Within DFT-PBEsol, the band of the twist of SiH2 bonded to two Si (mixed with the rock of SiH3 bonded to Si; one mode per cell) at the reacting site after the step Si2H6(g) → Si2H5* + H* (at an adatom and the nearest rest atom (bare Si and bare Si)) on clean Si(111)-2×2 with adatoms (in-plane cell area of 1.5 nm²) (remark: not checked against measurements; the product may have lower forms; rough, from few k-points) is found to have an I_IR per cell (in-plane, x + y) of 26 km/mol.